Simulation summary

CaGe2 (P-3m1), neutral Ge vacancy (site 2 of 4), 36-atom cell, Ge-rich by r2SCAN => formation energy E_f 2.3 eV
monoclinic V2AgScO7 (C2), neutral Va_O (site 3 of 4), 33-atom cell, from the pure elements by PBEsol => formation energy E_f 4.4 eV
hexagonal W2NbTaS8 (P-6m2), neutral v_W, 48-atom cell, from the pure elements by r2SCAN (remark: doubtful: it includes the strain energy of another functional's geometry) => formation energy E_f 6.3 eV
tetragonal Ag4CaP2 (P4_2/mnm), neutral v_Ag, 28-atom cell, from the pure elements by PBEsol => formation energy E_f 0.5 eV
tetragonal RuMgAs (P4/nmm), neutral v_Mg, 24-atom cell, from the pure elements by SG4 (remark: doubtful: it includes the strain energy of another functional's geometry) => formation energy E_f 1.0 eV
cubic BiAuSr (F-43m), neutral Bi_Au, 24-atom cell, from the pure elements by PBEsol => formation energy E_f 2.0 eV
monoclinic Ni4ZrHf2Si4 (C2/m), neutral Si_i, 33-atom cell, from the pure elements by r2SCAN+rVV10 (remark: doubtful: it includes the strain energy of another functional's geometry) => formation energy E_f 2.8 eV
trigonal BiCs2F6 (P-3m1), neutral F_i, 27-atom cell, from the pure elements by PBEsol (remark: doubtful: a missing or small moment may come from starting with too little spin, or none) => formation energy E_f -1.3 eV
monoclinic Al3GaIn4P8 (Pm), neutral v_In (site 4 of 4), 32-atom cell, from the pure elements by MACE-MPA-0 (machine-learned potential) => formation energy E_f 2.5 eV
orthorhombic Al6Cu2RuW (Amm2), neutral Ru_Al (site 3 of 6), 30-atom cell, from the pure elements by optB88-vdW (remark: doubtful: it includes the strain energy of another functional's geometry) => formation energy E_f -0.6 eV
InAl3P2Sb2 (Cmm2), neutral Sb-on-In antisite, 32-atom cell, from the pure elements by r2SCAN => formation energy E_f 1.7 eV
orthorhombic Ga3InN4 (Pmm2), neutral v_N (next to 2 Ga and 2 In), 32-atom cell, from the pure elements by PBEsol => formation energy E_f 2.2 eV
rhombohedral Zn6CdSe7 (R3m), neutral v_Zn (site 5 of 6), 42-atom cell, from the pure elements by r2SCAN => formation energy E_f 3.8 eV
Ga2Al4AsSb5 (P3m1), neutral Ga-on-Al antisite (site 3 of 4), 36-atom cell, from the pure elements by PET-OMat-S (machine-learned potential) => formation energy E_f 0.2 eV
tetragonal Pt6CrY (P4/mmm), neutral Y_Pt (next to 8 Pt and 4 Y), 32-atom cell, from the pure elements by HSE06 (remark: doubtful: it includes the strain energy of another functional's geometry) => formation energy E_f -0.4 eV
tetragonal Pt2BaP2 (I4/mmm), neutral P_Pt, 25-atom cell, from the pure elements by PET-OMAD-S (machine-learned potential) => formation energy E_f 0.5 eV